DFT results

NiF⁺ + F + 2e⁻ channel in electron ionization of gaseous NiF₂ by CCSD(T)//ωB97X-D3(BJ) (remark: not checked against measurements) => thermodynamic threshold energy at 0 K 14.45 eV
β-Si3N4 (P63/m), Pt on Si's site, charge +1, spin 1/2, about Cs symmetry, nucleus: N with 3 Si at 1.71 to 1.73 Å, 4.39 Å from the atom with the most spin by PBEsol on HSE06 geometries => ¹⁴N isotropic hyperfine coupling constant 3.46 MHz, axial part b of the ¹⁴N hyperfine interaction (A∥ = a_iso + 2b) 1.55 MHz, C_Q(¹⁴N) -1.88 MHz, Voronoi spin population of the atom 0.029 electrons
the reaction Mo(N(CH3)2)* + H* → Mo* + HN(CH3)2* on Si-terminated hexagonal MoSi2(10-11) by harmonic transition-state theory on r²SCAN+rVV10//rev-vdW-DF2 (remark: the same calculation in rev-vdW-DF2 missed its lab check on barriers; the saddle is only one stage's, and another may be higher; DFT didn't follow the whole path) => log10 of the forward rate coefficient in s⁻¹ per surface site at 200 °C, for unit coverages of the reactants -8.4, log10 of the forward rate coefficient in s⁻¹ per surface site at 300 °C, for unit coverages of the reactants -4.7, log10 of the forward rate coefficient in s⁻¹ per surface site at 400 °C, for unit coverages of the reactants -2.1, base-10 logarithm of the per-site reverse rate constant in s⁻¹ at 300 °C and unit coverages 5.9
the reaction MoO(OH)I2* → MoO2I2* + H* on Mo(110) by harmonic transition-state theory on RPBE//rev-vdW-DF2 => log10 k_f(200 °C) in s⁻¹ 8.6, log10 k_f(300 °C) in s⁻¹ 9.3, log10 k_f(400 °C) in s⁻¹ 9.8, base-10 logarithm of the per-site reverse rate constant in s⁻¹ at 300 °C and unit coverages -0.4
Au(111) with 7.7 F/nm² on the terrace, etch step *AuF + *F → AuF2(g) (the Au is an adatom, and takes F from the terrace), surface unit cell of 1.16 nm² by r²SCAN+rVV10 => r(Au-F) at the TS, bond formed 2.73 Å, Au-F distance at the transition state, a bond that the reaction breaks, shorter of two 2.15 Å, Au-F distance at the transition state, a bond that the reaction breaks, longer of two 2.45 Å, lower bound for the TS imaginary mode (magnitude) 96 cm-1
the reaction cyclo[CH(SiH3)CHCHCHCH]* → cyclo[CH(SiH2)CHCHCHCH]* + H* on Si-terminated NiSi2(111) by optB88-vdW//rev-vdW-DF2 (remark: not checked against measurements) => ΔE_r (each adsorbed species calculated separately) -0.48 eV
interstitial molecular O₂ in amorphous InGaZnO₄, at a site beside a void where it rests at charge 0 as a triplet O2 molecule, with O bonded to Zn at 2.47 Å, and O bonded to In at 2.52 Å, In at 2.59 Å by HSE06 (relaxed in HSE06) (remark: a learned potential made the glass; not checked against measurements, and a related check on crystals missed; one site in one model) => E_CBM - E(0/2−) 0.81 eV
ferroelectric Pca2_1 Hf₀.₅Zr₀.₅O₂(001) film sandwiched between W(110) electrodes under short-circuit conditions, 8 cation planes thick, ordered alloy, bcc W strained to fit the film, abrupt single-domain model, polarization counted from cubic fluorite, with 1 O added for each outermost cation at its top interface, polarized away from the top interface by RPBE on r²SCAN+rVV10 geometries (remark: not checked against measurements) => top-interface CBO shift from the stoichiometric-interface value 0.43 eV